1. InRhF6 in R-3: r²SCAN (remark: doubtful) mh* (harmonic average over directions) 5.905 m0
2. C3I3Sb3 in R-3c, at 3 GPa: r²SCAN+D3(BJ) mh* (harmonic average over directions) 0.737 m0
3. C₁₆H₁₀CdN₄O₂ in P1̄, #2: rVV10 mh* (harmonic average over directions) 2.473 m0, G_VRH 7.38 GPa, Young's modulus (Voigt–Reuss–Hill average) 19.65 GPa, ν (Hill average) 0.332
4. In₃AlP₃As in P3m1, #156, (0001) biaxial strain, ε = -1.5%: r²SCAN+D4 mh* (harmonic average over directions) 0.230 m0, strain energy per atom 5.582 meV per atom, mean in-plane stress (negative in compression) -2.404 GPa